DFT results

As1 Ga1, point defect N_As, 1 × 10²⁰ neutral defects per cubic centimeter by HSE06 (partly with r²SCAN force constants) + T-matrix and Boltzmann transport (remark: the same calculation in r2SCAN missed its lab check) → average phonon-defect scattering rate at 0.5 THz due to force-constant changes only 0.0014 ns⁻¹, average phonon-defect scattering rate at 1 THz due to force-constant changes only 0.063 ns⁻¹, average phonon-defect scattering rate at 1.5 THz due to force-constant changes only 0.88 ns⁻¹, average phonon-defect scattering rate at 2 THz due to force-constant changes only 7.8 ns⁻¹, average phonon-defect scattering rate at 3 THz due to force-constant changes only 68 ns⁻¹, average phonon-defect scattering rate at 4 THz due to force-constant changes only 16 ns⁻¹
4H-SiC, point defect La_C, 4H polytype, hexagonal C site, charge state -1, La relaxed off-center, free-carrier scattering neglected, defect concentration 1×10²⁰ cm⁻³ by r²SCAN + T-matrix and Boltzmann transport (remark: this method missed its lab check on dopants that give free carriers; the defect's scattering is probably a little low) → average phonon-defect scattering rate at 2 THz due to force-constant changes only 0.42 ns⁻¹, average phonon-defect scattering rate at 3 THz due to force-constant changes only 2.5 ns⁻¹, average phonon-defect scattering rate at 4 THz due to force-constant changes only 10 ns⁻¹, average phonon-defect scattering rate at 6 THz due to force-constant changes only 110 ns⁻¹, average phonon-defect scattering rate at 8 THz due to force-constant changes only 240 ns⁻¹, average phonon-defect scattering rate at 12 THz due to force-constant changes only 180 ns⁻¹
zincblende GeSi, point defect F_i, ordered model, q = -1, n_def = 1×10²⁰ cm⁻³, without phonon-carrier scattering by HSE06 (partly with r²SCAN force constants) + T-matrix and Boltzmann transport (remark: the same calculation in r2SCAN missed its lab check on dopants that give free carriers; the real, disordered material conducts heat much less well) → average phonon-defect scattering rate at 0.5 THz due to force-constant changes only 0.0033 ns⁻¹, average phonon-defect scattering rate at 1 THz due to force-constant changes only 0.057 ns⁻¹, average phonon-defect scattering rate at 1.5 THz due to force-constant changes only 0.34 ns⁻¹, average phonon-defect scattering rate at 2 THz due to force-constant changes only 1.6 ns⁻¹, average phonon-defect scattering rate at 3 THz due to force-constant changes only 26 ns⁻¹, average phonon-defect scattering rate at 4 THz due to force-constant changes only 18 ns⁻¹
wurtzite GaN [P63mc], interstitial O, charge -2, no free-carrier scattering, 1e20 defects/cm³ by r²SCAN + T-matrix and Boltzmann transport (remark: this method missed its lab check on dopants that give free carriers; the defect's scattering is probably a little low) → average phonon-defect scattering rate at 1 THz due to force-constant changes only 0.26 ns⁻¹, average phonon-defect scattering rate at 1.5 THz due to force-constant changes only 1.4 ns⁻¹, average phonon-defect scattering rate at 2 THz due to force-constant changes only 4.9 ns⁻¹, average phonon-defect scattering rate at 3 THz due to force-constant changes only 43 ns⁻¹, average phonon-defect scattering rate at 4 THz due to force-constant changes only 89 ns⁻¹, average phonon-defect scattering rate at 6 THz due to force-constant changes only 76 ns⁻¹
zinc-blende InAs [F-43m], Zr on In's site, charge +1, no free-carrier scattering, 1e20 defects/cm³ by r²SCAN + T-matrix and Boltzmann transport (remark: this method missed its lab check on dopants that give free carriers; the defect's scattering is probably a little low; the host's gap nearly or wholly closes in this functional) → average phonon-defect scattering rate at 0.5 THz due to force-constant changes only 0.15 ns⁻¹, average phonon-defect scattering rate at 1 THz due to force-constant changes only 4.8 ns⁻¹, average phonon-defect scattering rate at 1.5 THz due to force-constant changes only 32 ns⁻¹, average phonon-defect scattering rate at 2 THz due to force-constant changes only 36 ns⁻¹
corundum (Al2O3), point defect Gd_Al, 1 × 10²⁰ neutral defects per cubic centimeter by HSE06 (partly with r²SCAN force constants) + T-matrix and Boltzmann transport (remark: the same calculation in r2SCAN missed its lab check) → average phonon-defect scattering rate at 2 THz due to force-constant changes only 0.84 ns⁻¹, average phonon-defect scattering rate at 3 THz due to force-constant changes only 5.0 ns⁻¹, average phonon-defect scattering rate at 4 THz due to force-constant changes only 23 ns⁻¹, average phonon-defect scattering rate at 6 THz due to force-constant changes only 180 ns⁻¹, average phonon-defect scattering rate at 8 THz due to force-constant changes only 170 ns⁻¹, average phonon-defect scattering rate at 12 THz due to force-constant changes only 170 ns⁻¹
monoclinic Ga2O3, point defect Nb_Ga, Ga_oct site, charge state +2, n_def = 1 × 10²⁰ cm⁻³, scattering by free carriers not included by HSE06 (partly with r²SCAN force constants) + T-matrix and Boltzmann transport (remark: the same calculation in r2SCAN missed its lab check on dopants that give free carriers; the defect's scattering is probably a little low) → average phonon-defect scattering rate at 1.5 THz due to force-constant changes only 5.4 ns⁻¹, average phonon-defect scattering rate at 2 THz due to force-constant changes only 28 ns⁻¹, average phonon-defect scattering rate at 3 THz due to force-constant changes only 140 ns⁻¹, average phonon-defect scattering rate at 4 THz due to force-constant changes only 96 ns⁻¹, average phonon-defect scattering rate at 6 THz due to force-constant changes only 77 ns⁻¹
c-BN, point defect O_i, q = -2, defect density 1×10²⁰ cm⁻³, without phonon-carrier scattering by HSE06 (partly with r²SCAN force constants) + T-matrix and Boltzmann transport (remark: the same calculation in r2SCAN missed its lab check on dopants that give free carriers; the defect's scattering is probably a little low) → average phonon-defect scattering rate at 3 THz due to force-constant changes only 0.85 ns⁻¹, average phonon-defect scattering rate at 4 THz due to force-constant changes only 2.8 ns⁻¹, average phonon-defect scattering rate at 6 THz due to force-constant changes only 16 ns⁻¹, average phonon-defect scattering rate at 8 THz due to force-constant changes only 56 ns⁻¹, average phonon-defect scattering rate at 12 THz due to force-constant changes only 300 ns⁻¹, average phonon-defect scattering rate at 16 THz due to force-constant changes only 250 ns⁻¹
Si, point defect In_Si, q = -1, defect density 1×10²⁰ cm⁻³, without phonon-carrier scattering by PBEsol (partly with r²SCAN force constants) + T-matrix and Boltzmann transport (remark: the same calculation in r2SCAN missed its lab check on dopants that give free carriers) → average phonon-defect scattering rate at 1 THz due to force-constant changes only 0.039 ns⁻¹, average phonon-defect scattering rate at 1.5 THz due to force-constant changes only 0.21 ns⁻¹, average phonon-defect scattering rate at 2 THz due to force-constant changes only 0.82 ns⁻¹, average phonon-defect scattering rate at 3 THz due to force-constant changes only 55 ns⁻¹, average phonon-defect scattering rate at 4 THz due to force-constant changes only 95 ns⁻¹, average phonon-defect scattering rate at 6 THz due to force-constant changes only 56 ns⁻¹
zinc-blende AlAs [F-43m], Zr on Al's site, charge +1, no free-carrier scattering, 1e20 defects/cm³ by PBEsol (partly with r²SCAN force constants) + T-matrix and Boltzmann transport (remark: the same calculation in r2SCAN missed its lab check on dopants that give free carriers; the defect's scattering is probably a little low) → average phonon-defect scattering rate at 0.5 THz due to force-constant changes only 0.077 ns⁻¹, average phonon-defect scattering rate at 1 THz due to force-constant changes only 1.6 ns⁻¹, average phonon-defect scattering rate at 1.5 THz due to force-constant changes only 13 ns⁻¹, average phonon-defect scattering rate at 2 THz due to force-constant changes only 97 ns⁻¹, average phonon-defect scattering rate at 3 THz due to force-constant changes only 59 ns⁻¹, average phonon-defect scattering rate at 4 THz due to force-constant changes only 45 ns⁻¹
diamond (C), point defect B_C, q = -1, defect density 1×10²⁰ cm⁻³, without phonon-carrier scattering by r²SCAN + T-matrix and Boltzmann transport (remark: this method missed its lab check on dopants that give free carriers) → average phonon-defect scattering rate at 4 THz due to force-constant changes only 0.0051 ns⁻¹, average phonon-defect scattering rate at 6 THz due to force-constant changes only 0.027 ns⁻¹, average phonon-defect scattering rate at 8 THz due to force-constant changes only 0.089 ns⁻¹, average phonon-defect scattering rate at 12 THz due to force-constant changes only 0.56 ns⁻¹, average phonon-defect scattering rate at 16 THz due to force-constant changes only 4.2 ns⁻¹, average phonon-defect scattering rate at 24 THz due to force-constant changes only 12 ns⁻¹
Ga1 In1 O4 Zn1 [R3m, #160], point defect Co_Ga, ordered host lattice, charge-neutral defect with 2 unpaired electron spins, N_defect = 1 x 10^20 cm^-3 by r²SCAN + T-matrix and Boltzmann transport (remark: this method missed its lab check; leaves out scattering by the defect's spin or reorientation; the real, disordered material conducts heat much less well) → average phonon-defect scattering rate at 0.5 THz due to force-constant changes only 0.0018 ns⁻¹, average phonon-defect scattering rate at 1 THz due to force-constant changes only 0.024 ns⁻¹, average phonon-defect scattering rate at 1.5 THz due to force-constant changes only 0.11 ns⁻¹, average phonon-defect scattering rate at 2 THz due to force-constant changes only 0.38 ns⁻¹, average phonon-defect scattering rate at 3 THz due to force-constant changes only 15 ns⁻¹, average phonon-defect scattering rate at 4 THz due to force-constant changes only 7.3 ns⁻¹
Al1 N1, point defect Co_Al, neutral defect with 4 unpaired electrons, concentration 1 × 10²⁰ cm⁻³ by HSE06 (partly with r²SCAN force constants) + T-matrix and Boltzmann transport (remark: the same calculation in r2SCAN missed its lab check; leaves out scattering by the defect's spin or reorientation) → average phonon-defect scattering rate at 2 THz due to force-constant changes only 0.14 ns⁻¹, average phonon-defect scattering rate at 3 THz due to force-constant changes only 0.69 ns⁻¹, average phonon-defect scattering rate at 4 THz due to force-constant changes only 2.2 ns⁻¹, average phonon-defect scattering rate at 6 THz due to force-constant changes only 33 ns⁻¹, average phonon-defect scattering rate at 8 THz due to force-constant changes only 53 ns⁻¹, average phonon-defect scattering rate at 12 THz due to force-constant changes only 34 ns⁻¹
Mg1 O1, point defect As_O, 1 × 10^20 defects per cm^3, each with charge +1 and 2 unpaired electrons, no phonon scattering by free carriers by r²SCAN + T-matrix and Boltzmann transport (remark: this method missed its lab check on dopants that give free carriers; the defect's scattering is probably a little low; leaves out scattering by the defect's spin or reorientation) → average phonon-defect scattering rate at 2 THz due to force-constant changes only 1.5 ns⁻¹, average phonon-defect scattering rate at 3 THz due to force-constant changes only 9.8 ns⁻¹, average phonon-defect scattering rate at 4 THz due to force-constant changes only 43 ns⁻¹, average phonon-defect scattering rate at 6 THz due to force-constant changes only 300 ns⁻¹, average phonon-defect scattering rate at 8 THz due to force-constant changes only 230 ns⁻¹, average phonon-defect scattering rate at 12 THz due to force-constant changes only 270 ns⁻¹
rutile SnO2 [P42/mnm], Hf on Sn's site, neutral, 1e20 defects/cm³ by HSE06 (partly with r²SCAN force constants) + T-matrix and Boltzmann transport (remark: the same calculation in r2SCAN missed its lab check) → average phonon-defect scattering rate at 1.5 THz due to force-constant changes only 0.10 ns⁻¹, average phonon-defect scattering rate at 2 THz due to force-constant changes only 0.45 ns⁻¹, average phonon-defect scattering rate at 3 THz due to force-constant changes only 28 ns⁻¹, average phonon-defect scattering rate at 4 THz due to force-constant changes only 19 ns⁻¹, average phonon-defect scattering rate at 6 THz due to force-constant changes only 6.9 ns⁻¹, average phonon-defect scattering rate at 8 THz due to force-constant changes only 17 ns⁻¹
Ga1 P1, point defect F_P, q = 0, F displaced into an interstitial–vacancy-like geometry, n_def = 1 × 10²⁰ cm⁻³ by PBEsol (partly with r²SCAN force constants) + T-matrix and Boltzmann transport (remark: the same calculation in r2SCAN missed its lab check; rough, as an atom is too loosely held to be harmonic) → average phonon-defect scattering rate at 0.5 THz due to force-constant changes only 0.056 ns⁻¹, average phonon-defect scattering rate at 1 THz due to force-constant changes only 1.2 ns⁻¹, average phonon-defect scattering rate at 1.5 THz due to force-constant changes only 13 ns⁻¹, average phonon-defect scattering rate at 2 THz due to force-constant changes only 110 ns⁻¹, average phonon-defect scattering rate at 3 THz due to force-constant changes only 73 ns⁻¹
O1 Zn1, point defect Cu_i, q = +1, defect density 1×10²⁰ cm⁻³, without phonon-carrier scattering by PBEsol (partly with r²SCAN force constants) + T-matrix and Boltzmann transport (remark: the same calculation in r2SCAN missed its lab check on dopants that give free carriers; the defect's scattering is probably a little low) → average phonon-defect scattering rate at 1.5 THz due to force-constant changes only 41 ns⁻¹, average phonon-defect scattering rate at 2 THz due to force-constant changes only 31 ns⁻¹, average phonon-defect scattering rate at 3 THz due to force-constant changes only 70 ns⁻¹, average phonon-defect scattering rate at 4 THz due to force-constant changes only 71 ns⁻¹